First-principles data

Q: What does PET-OMAD-S (machine-learned potential) give for orthorhombic Zr$_{4}$IrPt$_{3}$Ga$_{2}$Al$_{2}$ [Imm2, no. 44] (remark: doubtful: the cell and its end members may not have kept one structure)?
A: The mixing enthalpy with respect to P$\bar{6}$m2 Zr$_{2}$Pt$_{2}$GaAl and P$\bar{6}$m2 Zr$_{2}$Ir$_{2}$GaAl is -3.190 meV atom⁻¹.